First-principles data

Zn7MnHf8F48 (R-3) by PBE0 => enthalpy of formation -3.5 eV atom⁻¹
orthorhombic Sm2Pd5Cu5 (Pmmm), (001) facet, terminated at a different atomic plane by r2SCAN meta-GGA => surface formation energy 1.6 J/m²
rhombohedral Zr2VAl3 (R-3m) by r2SCAN meta-GGA => shear elastic modulus 94 GPa, Young's modulus E 223 GPa
rhombohedral LiZr3Co8 (R3m) by r2SCAN meta-GGA => lowest E_f (antisite pair) -0.49 eV
SmCrO4Cl (C2/m) by HSE06 hybrid DFT (remark: 4f levels left out) => calculated electronic band gap 2.6 eV
monoclinic CrRh5 (C2/m) by r2SCAN meta-GGA => enthalpy of formation -0.1 eV atom⁻¹
tetragonal Sr3PbF8 (I4/mmm) by r2SCAN+rVV10 => B_0 78 GPa
hexagonal Ti2TaAlC2 (P6_3/mmc), (10-11) facet by r2SCAN meta-GGA => surface formation energy 2.3 J/m²
LiCu2PSe4 (I-42m) by r2SCAN+rVV10 => net magnetization 0.0 μB/atom
orthorhombic La4Pt2Bi (Cmcm) by r2SCAN meta-GGA => average volume per atom 32 A^3/atom
rhombohedral BiSc24In7S48 (R3) by r2SCANh => average volume per atom 22 A^3/atom
tetragonal Be2SnSiP4 (I-4) by HSE06 hybrid DFT => calculated electronic band gap 1.6 eV
rhombohedral Fe6CoAl (R3m) by r2SCAN meta-GGA => density ρ 7.44 g/cm³, ΔE vs. competing phases 14 meV per atom, cohesive energy per atom 4.69 eV atom⁻¹, total density of states (TDOS) at E_F 0.48 per eV per atom
spinel Y2MgSe4, (311) facet by r2SCAN+rVV10 => surface formation energy 0.8 J/m²
orthorhombic BaRh5As3 (Cmcm) by r2SCAN meta-GGA => density ρ 9.09 g/cm³, ΔE vs. competing phases 14 meV per atom, cohesive energy per atom 4.89 eV atom⁻¹, total density of states (TDOS) at E_F 0.45 per eV per atom
CsErZnO3 (Cmcm) by r2SCAN meta-GGA => enthalpy of formation -2.5 eV atom⁻¹
CaTlBi2 (P4/mmm), (201) surface by r2SCAN+rVV10 => surface formation energy 0.6 J/m²
cubic MgHf3N4 (Pm-3m), (100) facet by RPBE => RPBE E_ads(N2, molecular) -0.13 eV
orthorhombic YW15Rh48 (Fmm2) by DFT (PBEsol) => density ρ 14.47 g/cm³, ΔE vs. competing phases 2 meV per atom, total density of states (TDOS) at E_F 0.73 per eV per atom
hexagonal W2Fe3Si (P6_3/mmc) by r2SCAN meta-GGA => lowest E_f (antisite pair) 0.69 eV
cubic Th3Sb4 (I-43d) by r2SCAN+rVV10 => B_0 85 GPa
Cu2ZnSnSe4 (I-42m) by r2SCAN meta-GGA => net magnetization 0.0 μB/atom
tetragonal Y5BSe4 (I4/m) by r2SCAN+rVV10 => shear elastic modulus 54 GPa, Young's modulus E 133 GPa
monoclinic CaMg2Ga4 (C2/c) by r2SCAN meta-GGA => density ρ 4.20 g/cm³, ΔE vs. competing phases 38 meV per atom, cohesive energy per atom 2.73 eV atom⁻¹, total density of states (TDOS) at E_F 0.32 per eV per atom
monoclinic Ba3In2(PO4)4 (P2_1/c), neutral O vacancy by HSE06 hybrid DFT => change in net spin moment caused by a single vacancy 0.00 Bohr magnetons
triclinic NaCu7P16 (P1) by DD-r2SCANH with spin-orbit coupling => calculated electronic band gap 1.2 eV
cubic K3Pt4In4 (I-43m) by a learned potential, harmonic, on a structure that the potential relaxed and DFT didn't => wavenumber of the lowest-lying q = 0 optical phonon computed with an ML potential (negative for an unstable mode) 48 cm^-1, ω_max(Γ) (MLIP, no LO-TO splitting) 220 cm^-1, MLIP-predicted frequency of the softest cell-doubling mode (negative for an unstable mode) 36 cm^-1, frequency of the most unstable phonon mode with a machine-learned interatomic potential (negative, or 0 if all modes are stable) 0 cm^-1, maximum phonon frequency (machine-learning potential) 220 cm^-1, mean phonon frequency ⟨ω⟩ (MLIP) 110 cm^-1
tetragonal Y2Cd (I4/mmm) by r2SCAN+rVV10 => shear elastic modulus 30 GPa, Young's modulus E 76 GPa
rhombohedral Zn3Al2Se6 (R3) by r2SCAN+rVV10 => enthalpy of formation -0.9 eV atom⁻¹
orthorhombic Y3Pt2Ga9 (Immm), (123) facet by r2SCAN meta-GGA => WF 4.2 eV
rhombohedral CaAl2As2O7 (R-3c), (0001) facet by r2SCAN meta-GGA => surface formation energy 0.8 J/m²
monoclinic Ba3SrRu2O9 (C2/c), (023) facet by r2SCAN meta-GGA (remark: may be polar) => surface formation energy 1.1 J/m²